Calculated properties

[r²SCAN+D4] C10H6F2N4 (P-1): calculated bandgap = 1.7 eV
[DFT-r2SCAN] CoNi3SiGe (P3m1) (remark: doubtful: it includes the strain energy of another functional's geometry): ΔH_f = -0.3 eV atom⁻¹
[DFT-r2SCAN] Au2GeO3 (Imm2): volume per atom = 15 Å^3/atom
[DFT-PBEsol] BeKP (P6_3/mmc): CBM effective mass = 0.42 mₑ
[r²SCAN+D3(BJ)] Re2Nb2S5Te3 (P3m1), biaxial ε_∥ = +2%, (0001) plane: lattice parameter a = 3.439 Å, lattice parameter c = 24.79 Å, density = 7.202 g/cm^3, ⟨d_NN⟩ = 2.540 Å, d_min(Re–first shell) = 2.394 Å, distance from rhenium to the furthest atom in its first coordination sphere = 2.684 Å
[DFT (LDA)] ordered Sn0.5Ge0.5Pb3 (Pmm2), pressure: 0.5 GPa: density of electronic states g(E) within roughly 0.2 eV on either side of the Fermi level = 0.272 states/eV per atom
[DFT-HSE06] LaScAl2O6 (P-3m1), +1.5% uniaxial strain along [11-20]: calculated bandgap = 5.1 eV
[DFT (LDA)] IrZnBr6 (P-3) (remark: doubtful: it includes the strain energy of another functional's geometry): ΔH_f = -0.8 eV atom⁻¹